Calculated properties

Within DD-PBE0 on HSE06 geometries, the indium–sulfur complex (In$_{\mathrm{Ga}}$–S$_{\mathrm{O}}$) in β-Ga$_2$O$_3$ (charge +1, spin 1/2, on the O site with 3 Ga at a mean 1.91 Å and the Ga site with 6 O at a mean 2.00 Å, about C1 symmetry, nucleus: In with 5 O at 2.06 to 2.18 Å and 1 S at 2.53 Å, part of the defect, 2.53 Å from the atom with the most spin) (remark: this charge is never the stable one; the isotropic part lacks core polarization) is found to have an isotropic ¹¹⁵In hyperfine coupling a of 66.2 MHz and an axial ¹¹⁵In hyperfine coupling b (A∥ = a + 2b) of 23.2 MHz.
the loss of one Cl atom from adsorbed Si$_2$Cl$_6$ to the Co/Si-terminated CoSi$_2$(110) surface, leaving SiCl$_2$SiCl$_3$* and Cl* was studied in rev-vdW-DF2 (remark: this method missed its lab check; DFT didn't follow the whole path), where its activation barrier from the adsorbed reactant equals 0.36 eV and its energy of the transition state relative to the gas-phase reactant equals -0.22 eV.
a shorted parallel-plate capacitor made of (0001)-oriented WZ Ga$_{0.67}$Sc$_{0.33}$N and (111)-oriented, silicon-terminated CoSi$_2$ electrodes (8 cation planes, ordered alloy, rarer cation in zigzag chains, CoSi$_2$ (fluorite structure) strained to fit, abrupt single-domain slab) was studied in HSE06 band edges on the r²SCAN+rVV10 line-up (remark: this method missed its lab check), where its electron barrier (interface that the polarization points away from) equals 1.19 eV, its electron barrier (interface that the polarization points toward) equals 1.86 eV, its hole barrier (interface that the polarization points away from) equals 3.13 eV and its hole barrier (interface that the polarization points toward) equals 2.47 eV.
Within r²SCAN on HSE06 geometries, interstitial K in alpha-quartz SiO2 [P3221] (charge 0, spin 1/2, about C1 symmetry, nucleus: Si with 4 O at 1.68 to 1.75 Å, with the most spin) (remark: this charge is never the stable one) is found to have a net spin on the atom (in its Voronoi cell) of 0.569 electrons.
S on N's site next to Ti on Al's site in wurtzite AlN [P63mc] (charge +1, spin 1/2, about Cs symmetry, nucleus: S with 3 Al at 2.21 Å and 1 Ti at 2.36 Å, part of the defect, 2.36 Å from the atom with the most spin) was studied in r²SCAN on HSE06 geometries, where its quadrupole coupling eQVzz/h of ³³S equals 0.77 MHz and its net spin on the atom (in its Voronoi cell) equals 0.028 electrons.
Within HSE06 (partly with r²SCAN force constants) + T-matrix and Boltzmann transport, interstitial C in zinc-blende GaP [F-43m] (charge +1, 1 unpaired electron, no free-carrier scattering, 1e20 defects/cm³) (remark: the same calculation in r2SCAN missed its lab check on dopants that give free carriers; the defect's scattering is probably a little low; leaves out scattering by the defect's spin or reorientation; from a small supercell, whose images affect the defect strongly) is found to have a mean phonon-defect scattering rate (0.5 THz) of 0.039 ns⁻¹, a mean phonon-defect scattering rate (1 THz) of 0.77 ns⁻¹, a mean phonon-defect scattering rate (1.5 THz) of 6.1 ns⁻¹, a mean phonon-defect scattering rate (2 THz) of 46 ns⁻¹ and a mean phonon-defect scattering rate (3 THz) of 63 ns⁻¹.
Within r²SCAN with half a core hole, an O atom (neighbours Zn at 2.07 Å (which has 4 O), In at 2.16 Å (5 O), In at 2.19 Å (6 O), In at 2.33 Å (6 O)) in amorphous In-Zn mixed oxide with a molar In-to-Zn ratio of 5:1 (non-defective cell, melt-quench realization 3, spectrum broadened by 1 eV, photon energies calibrated using the experimental ZnO peak) (remark: not checked against measurements; a learned potential made the glass) is found to have a peak cross-section of the O K-edge absorption (1st of 2 peaks) of 1.14 Mb and a peak cross-section of the O K-edge absorption (2nd of 2 peaks) of 0.99 Mb.
the gas-phase ligand exchange MoH(O)2Cl + SiH4 → MoH2(O)2 + SiH3Cl was studied in ωB97X-D3(BJ), where its activation entropy at 298 K and 1 bar (from separated reactants, singlet path) equals -144.3 J/(mol K) and its zero-point contribution to the activation enthalpy (from separated reactants, singlet path) equals 7.8 kJ/mol.
Within rev-vdW-DF2, atomic O on the Mo/Si-terminated tetragonal MoSi2(110) surface (5 O* per cell, areal density 9.3 nm⁻², weakest-binding O at its minimum-energy site, other O* staying adsorbed) is found to have a vibrational frequency of O in the fixed host (lowest of three modes) of 420 cm⁻¹, a vibrational frequency of O in the fixed host (middle of three modes) of 474 cm⁻¹ and a vibrational frequency of O in the fixed host (highest of three modes) of 602 cm⁻¹.
An In atom (bonded to 6 O at 2.12 to 2.37 Å) in amorphous In-Zn mixed oxide with a molar In-to-Zn ratio of 2:1 (non-defective cell, melt-quench realization 4) was studied in r2SCAN meta-GGA (remark: such values missed their lab check, which had only other elements; a learned potential made the glass), where its quadrupole coupling C_Q of ¹¹⁵In equals 229 MHz and its field-gradient asymmetry η equals 0.49.
Within HSE06 hybrid DFT, an iridium atom occupying a gallium lattice site (Ir$_{\mathrm{Ga}}$) in GaN (charge 0, spin 1, about Cs symmetry, nucleus: Ir with 4 N at 2.02 to 2.13 Å, part of the defect and with the most spin) (remark: transition-metal guests' couplings missed their lab check; the orbital term is left out, and may be large; the isotropic part lacks core polarization; in a test radical the isotropic part was over 25% off the all-electron value) is found to have an axial ¹⁹³Ir hyperfine coupling b (A∥ = a + 2b) of -16.5 MHz.
Interstitial Pt in ZrSiO4 [I41/amd] was studied in G0W0@r²SCAN + r²SCAN relaxation energies (remark: a lower state may be missing; spin-orbit coupling matters here, and is left out; less sure for a partly filled d or f shell; a charge may not be stable; the carriers may be the host's own; the host's gap may be too narrow; not converged with the cell's size; not checked against measurements), where its transition level above valence band (-2/-3) equals 6.81 eV and its transition level above valence band (-3/-4) equals 6.72 eV.
Within r²SCAN on r²SCAN+rVV10 geometries, a C atom (in CH3; bonded to 3 H, and to Si of the surface) of reacted GaMe3 (split into C2H6BrGa (with Br from the slab, with no bond to the surface) and CH3 (on Si)) on Si(100)-(2×1), with one Br on each dimer atom (coverage 0.85 per nm²) (remark: other products may be lower) is found to have a Bader charge of C (ground state) of -0.86 e, a Bader charge of C (with the core hole, counting its charge) of -1.44 e and an adsorbate's gain of Bader electrons with the core hole (which overstates the charge transfer) of 0.33.
A Ga atom (bonded to 3 As at 2.44 to 2.47 Å and 1 Ga at 2.54 Å; bonded to the added Ga; 6.4 Å into the Al0.25Ga0.75As from the interface) at Ga on As's site (charge 0; spin moment 2 μB; 4.9 Å into the Al0.25Ga0.75As from the interface) in a stack of pseudomorphic Al0.25Ga0.75As on GaAs(001) was studied in HSE06 hybrid DFT (remark: one small model of the interface; the alloy is an ordered stand-in), where its intrinsic-atomic-orbital (IAO) charge of Ga (ground state) equals 0.06 e.
Within ωB97X-D3(BJ), the product complex for the gas-phase ligand-exchange reaction Al(CH$_3$)$_2$Cl + SiH$_2$I$_2$ → Al(CH$_3$)ClI + SiH$_2$ICH$_3$ (2S+1 = 1) is found to have a Si-C distance (bond that the reaction forms) of 1.85 Å and a Si-C Mayer bond order (bond that the reaction forms) of 1.17.
a single Nb adatom at a close-packed step on vicinal Ir(100) was studied in transition-state theory on PBEsol with r²SCAN+rVV10's prefactor (remark: the same calculation in r2SCAN+rVV10 missed its lab check on barriers), where its rate per path of hopping along the step's foot (25 °C) equals 0.00021 s⁻¹, its rate per path of hopping along the step's foot (100 °C) equals 0.41 s⁻¹, its rate per path of hopping along the step's foot (250 °C) equals 2300 s⁻¹ and its rate per path of hopping along the step's foot (400 °C) equals 270000 s⁻¹.
Within r2SCAN meta-GGA, the substitutional Rh-F pair (both on Cu sites) in Cu [Fm-3m, No. 225] (d = 4.33 Å vs 4.37 Å on the ideal lattice, 1 host neighbor in common, 108-site cell) is found to have a change in the relaxation volume on pairing of 0.0 Å³, a largest displacement of a host atom of 0.06 Å, a Bader charge of Rh of -0.42 e, a shortest Rh-Cu distance of 2.54 Å, a displacement of Rh off the lattice site of 0.01 Å and a Bader charge of F of -0.75 e.
Within optB88-vdW//rev-vdW-DF2, the SiH$_3$CH$_3$* → SiH$_2$CH$_3$* + H* step on a CoSi(100) slab with Co/Si termination and 1.3 iPr-amd per nm² already adsorbed (1.56 nm² cell, iPr-amd: N,N'-diisopropylacetamidinate) (remark: the same calculation in rev-vdW-DF2 missed its lab check on clean surfaces' barriers; it may split as it lands) is found to have an activation barrier from the adsorbed reactant of 0.21 eV.
An ordered alloy with N on 1 of 8 As sites in GaAs [F-43m] (neutral Ga8As7N cell of symmetry F-43m, in tension along [111], other stresses relaxed) was studied in r2SCAN meta-GGA, where its true tensile stress (at 1% tensile strain) equals 1.38 GPa, its true tensile stress (at 2.5% tensile strain) equals 3.43 GPa, its true tensile stress (at 3.8% tensile strain) equals 5.03 GPa, its true tensile stress (at 4.4% tensile strain) equals 5.78 GPa, its true tensile stress (at 5% tensile strain) equals 6.54 GPa and its true tensile stress (at 6.2% tensile strain) equals 7.51 GPa.
Within r2SCAN meta-GGA, Na on Cd's site next to a vacancy of Te in zinc-blende CdTe [F-43m] (charge +1, atom: Na with 3 Te at 2.95 Å, part of the defect) is found to have a Bader charge of Na (ground state) of 0.83 e.
An O atom (bonded to 2 In and 1 Zn; 3.10 Å from the defect) at an O vacancy with one H 2.5 Å away (charge -1; as H on metal; the missing O was bonded to 3 In; the metals nearest to the vacant site are In at 1.9 Å, In at 2.2 Å, In at 2.4 Å, In at 2.5 Å and Ga at 3.6 Å) in amorphous In-Ga-Zn oxide (In:Ga:Zn = 5:1:6) was studied in r2SCAN meta-GGA (remark: such values missed their lab check; a learned potential made the glass; it may ionize in a larger cell; metals trap two of the electrons, and in HSE06 such forms are almost never as stable as charge +1; includes a lasting rearrangement of the glass), where its quadrupole coupling C_Q of ¹⁷O equals 4.93 MHz and its field-gradient asymmetry η equals 0.71.
A chromium atom occupying a nickel lattice site (Cr$_{\mathrm{Ni}}$) in Ni$_2$Al$_3$ [P-3m1, No. 164] was studied in r2SCAN meta-GGA, where its Bader charge of Cr equals -0.84 e, its magnetic moment of Cr equals 3.19 μB, its relaxation volume equals 8.4 Å³, its shortest Cr-Al distance equals 2.48 Å and its shortest Cr-Ni distance equals 2.68 Å.
Within HSE06 on r²SCAN geometries, the P63mc phase of InN incorporating 2.0×10²¹ Sn atoms per cm³ in place of 6.25% of its In atoms (non-SOC calculation, ordered array of neutral impurities, host at its undoped r2SCAN lattice constants) (remark: not checked against measurements) is found to have a Fermi level above the conduction band edge (undoped host with as many electrons in jellium) of 2.175 eV.
Within harmonic transition-state theory on r²SCAN+rVV10//rev-vdW-DF2, the reaction H2O* → OH* + H* on Ru(10-15) precovered with 0.6 cymene per nm² (1.69 nm² cell, cymene: p-cymene) (remark: the same calculation in rev-vdW-DF2 missed its lab check on clean surfaces' barriers; the search may have missed a lower arrangement of the layer; any barrier to entering the layer is left out) is found to have a log10 of the reaction probability per collision from the gas (300 °C, if the layer doesn't block it) of -0.1.
Within RPBE//r²SCAN+rVV10, the reaction Al(HCOO)2* + F* → Al vacancy + AlF(HCOO)2(g) at a top Al atom (originally bonded to 5 F) on α-AlF3(11-20) (1.39 nm² cell) (remark: not checked against measurements) is found to have a desorption energy of the etch product of 3.08 eV.
gaseous Ga(OMe)3 (name: trimethoxogallium) was studied in binary-encounter-Bethe (BEB) theory on G0W0 levels//ωB97X-D3(BJ) (remark: not checked against measurements), where its total electron-impact ionization cross section at 12 eV equals 0.432 Å², its total electron-impact ionization cross section at 15 eV equals 1.79 Å², its total electron-impact ionization cross section at 20 eV equals 5.26 Å², its total electron-impact ionization cross section at 30 eV equals 10.6 Å², its total electron-impact ionization cross section at 50 eV equals 15.6 Å² and its total electron-impact ionization cross section at 70 eV equals 17.0 Å².
Within r2SCAN meta-GGA, the carbon–carbon complex (C$_{\mathrm{i}}$–C$_{\mathrm{i}}$) in C [Fd-3m, No. 227] (charge 0, C1 symmetry, local vibrational mode: the 2nd highest of 5 found about its light atoms) (remark: the defect has a further local mode, which wasn't calculated) is found to have a harmonic wavenumber of 1866 cm-1 and a harmonic wavenumber (¹³C in place of ¹²C at both of the defect's C) of 1831 cm-1.
the reaction TiCpCl3* → TiCl3* + (Cp)* on Al-terminated Al3Ti(110) precovered with 5.0 C2H5 per nm² (1.4 nm² surface supercell) was studied in r²SCAN+rVV10//rev-vdW-DF2 (remark: the same calculation in rev-vdW-DF2 missed its lab check on clean surfaces' barriers; the program warned about an electronic state; the layer rearranges into a higher form than its reference, and a lower one may exist; a lower path, on which other bonds change too, may exist; it binds differently on the clean surface; the clean surface's value is doubtful), where its energy of the transition state less that on the clean surface, both relative to the gas equals 3.66 eV.
Within r2SCAN meta-GGA, a Zn atom (bonded to 4 O; 2.81 Å from the defect) at an O vacancy holding two H (charge +2; as one H on metal and a hydroxyl; the missing O was bonded to 2 In and 1 Zn; nearest metals Zn at 1.9 Å, In at 2.0 Å, In at 2.0 Å, In at 3.2 Å and Zn at 3.9 Å) in amorphous In-Zn mixed oxide with a molar In-to-Zn ratio of 1:2 (remark: not checked against measurements; a learned potential made the glass; without the cell's charged background, about 0.2 eV higher per unit of positive charge; with the core hole its sign may differ) is found to have an initial-state Zn 1s binding-energy shift (relative to its element's mean in the defect-free film) of -0.04 eV and an initial-state Zn 1s binding-energy shift (relative to the same atom without the defect) of -0.21 eV.
Within r²SCAN ΔSCF on r²SCAN+rVV10 geometries, an O atom (bonded to H, and to Ti of the surface) of intact adsorbed OH on TiN(111), with a full layer of NH in the places of the next N (coverage 1.08 per nm²) (remark: its lab check passed, but had no case like this; an idealized termination; a bond of the surface opens) is found to have a core-level O 1s binding energy (from the Fermi level, calibrated to one measured line) of 532.46 eV.
Within r²SCAN+rVV10, the etch step *AlCl + *OH + HF(g) → *AlCl-F + H2O(g) (HF turning OH into H2O) on chlorinated α-Al$_2$O$_3$(0001) surface with 5.1 terminal Cl/nm² and 5.1 bridging OH/nm² (1.37 nm² supercell) is found to have a highest occupied level of the slab (before the step, relative to vacuum) of -8.77 eV, a lowest unoccupied level of the slab (before the step, relative to vacuum) of -2.81 eV, a highest occupied level of the slab (after the step, with any gaseous product gone, relative to vacuum) of -8.79 eV and a lowest unoccupied level of the slab (after the step, with any gaseous product gone, relative to vacuum) of -2.86 eV.
Within PBE0-D3(BJ)/SMD//B3LYP-D4, aqueous H$_2$O$_2$ oxidizing the Si-Si bond of the silicon model cluster SiH$_3$-SiH$_3$ (alternative path (not the lowest found) via multi-step oxidation, 4 extra explicit waters, 1 M etchant) (remark: this method missed its lab check) is found to have a Gibbs energy barrier at 25 °C (largest rise from the reactants or any minimum reached first) of 112.1 kJ/mol.